DFT-PBEsol predicts that MgZn2O3 (space group I-4m2) has a ΔHf of -1.89 eV per atom.
r²SCAN+rVV10 predicts that C24H28N2O4 (space group C2/c) (at 2 GPa) has a calculated smallest valence-to-conduction band gap at the same k-point of 1.602 eV.
DFT (LDA) predicts that SrAg4Zn (space group P-6m2) has an average volume per atom of 19.6 Å3/atom.
SCAN+rVV10 predicts that tetragonal MnPdN2 (manganese palladium nitride) (space group No. 122) has a N(E) within ~0.2 eV of EF of 0.771 states/eV per atom.